Calculated properties

crystal, space group, case, theory, remark, result
bixbyite (Ia-3) In₂O₃ with a hydroxylated (111) face carrying bridging OH at an areal density of 3.4 nm⁻², -, "Si atom (in C3H9Si; bonded to 3 C, and to O of the surface) of reacted SiMe3Cl (split into C3H9Si (on O) and Cl (on In)), adsorbed at an areal density of 0.56/nm²", r2SCAN on r2SCAN+rVV10 geometries, other products may be lower, "Si Bader charge (ground state) 2.92 e; net Bader charge of the core-ionized silicon atom, core-hole charge included 2.25 e; core-hole-induced increase in the adsorbate's Bader electron count (overestimates CT) 0.27"
clean Al(111) surface, -, "Si atom (in SiH2; bonded to 2 H, and to 2 Al of the surface) of the adsorbed product of the step SiH3* → SiH2* + H* (earlier: SiH4 dissociates at its bond to H), adsorbed at an areal density of 0.91/nm²", r2SCAN on r2SCAN+rVV10 geometries, the product may have lower forms, "Si Bader charge (ground state) 0.22 e; net Bader charge of the core-ionized silicon atom, core-hole charge included -0.26 e; core-hole-induced increase in the adsorbate's Bader electron count (overestimates CT) 0.85"
"OH-terminated α-Al₂O₃(0001) with terminal and bridging OH densities of 5.1 and 5.1 nm⁻², respectively", -, "Si atom (in C3H9Si; bonded to 3 C, and to O of the surface) of reacted SiMe3Cl (split into C3H9Si (on O) and Cl (on Al)), adsorbed at an areal density of 0.73/nm²", r2SCAN on r2SCAN+rVV10 geometries, other products may be lower, "Si Bader charge (ground state) 2.88 e; net Bader charge of the core-ionized silicon atom, core-hole charge included 2.10 e; core-hole-induced increase in the adsorbate's Bader electron count (overestimates CT) 0.21"
molybdenum phosphide, P-6m2, Si interstitial defect, DFT (r2SCAN), -, "net Bader charge of silicon 1.16 e; Si site moment, m(Si) 0 μB; Ω_rel 14.0 Å3; shortest Si-P interatomic distance 2.14 Å; shortest Si-Mo interatomic distance 2.48 Å"
4H-SiC, P63mc, "F on C's site next to Mg on Si's site, 4H polytype, charge -1, on the C site with 4 Si at 1.89 Å and the Si site with 4 C at 1.89 to 1.90 Å", DFT (r2SCAN), -, "Si Bader charge (mean of 2 atoms, 3.2 Å from defect centre) 2.73 e; net Bader charge of one silicon atom located 3.4 Å from the centre of the defect 2.75 e; Si Bader charge (mean of 2 atoms, 3.7 Å from defect centre) 2.73 e; net Bader charge of one silicon atom located 3.8 Å from the centre of the defect 2.74 e; net Bader charge of one carbon atom located 3.8 Å from the centre of the defect -2.75 e"
bare β-Si3N4(0001), -, "Si atom (bonded to 3 H and Si; 2.5 Å above the adsorbate-free surface's top heavy atom) of intact adsorbed Si2H6, coverage 0.67 per nm²", r2SCAN on r2SCAN+rVV10 geometries, "the surface is metastable, as it has a lower form; at best metastable, as a reacted form is lower", "Si Bader charge (ground state) 2.31 e; net Bader charge of the core-ionized silicon atom, core-hole charge included 0.84 e; core-hole-induced increase in the adsorbate's Bader electron count (overestimates CT) 0.17"
"fluorinated monoclinic HfO2(001), with 7.6 bridging F per nm²", -, "Si atom (bonded to 3 H and Si; 2.1 Å above the adsorbate-free surface's top heavy atom) of intact adsorbed Si2H6, coverage 0.95 per nm²", r2SCAN on r2SCAN+rVV10 geometries, "one of several forms of this termination; the surface is metastable, as it has a lower form", "Si Bader charge (ground state) 1.75 e; net Bader charge of the core-ionized silicon atom, core-hole charge included 0.94 e; core-hole-induced increase in the adsorbate's Bader electron count (overestimates CT) 0.11"
iridium monosilicide, Pnma, "MnP-type, b < a < c", DFT (r2SCAN), -, Bader net atomic charge on Si with 6 Ir and 2 Si nearest neighbours 1.31 e; Bader net atomic charge on Ir with 6 Si and 2 Ir nearest neighbours -1.31 e
molybdenum, Im-3m, "decohesion at a (100) layer of silicon atoms substituting for molybdenum, Si coverage 2.52 atoms nm⁻² or 1 per 4 primitive 1×1 cells, no net cell charge, cleavage through a 1.58 Å interlayer gap, Si on the relaxed free surface after separation", DFT (r2SCAN), r2SCAN probably overstates the clean faces' magnetism, net Bader charge of silicon -0.63 e; shortest Si-Mo interatomic distance 2.617 Å; height of silicon relative to the outermost substrate atom -0.03 Å
clean (0001) surface of hexagonal La₂O₃, -, "Si atom (bonded to N and 3 C; one of 2 alike) of intact adsorbed SiMe3(NHSiMe3), adsorbed at an areal density of 0.83/nm²", r2SCAN on r2SCAN+rVV10 geometries, "a little less sure, as it converged slowly", "net Bader charge of the core-ionized silicon atom, core-hole charge included 2.13 e; core-hole-induced increase in the adsorbate's Bader electron count (overestimates CT) 0.09"
"dimer-reconstructed Si₀.₅Ge₀.₅(100) bearing OH on Si and H on Ge in all dimers, in an alternating left-right pattern along the row", -, "surface Si atom (bonded to O, Si and Ge, and to C of the adsorbate; 1.5 Å below the adsorbate-free surface's top heavy atom) beside reacted hexafluorobutadiene (inserted into a surface Ge-Si bond), adsorbed at an areal density of 0.82/nm²", r2SCAN on r2SCAN+rVV10 geometries, one random arrangement of the alloy; other products may be lower, "Si Bader charge (ground state) 1.48 e; net Bader charge of the core-ionized silicon atom, core-hole charge included 0.66 e"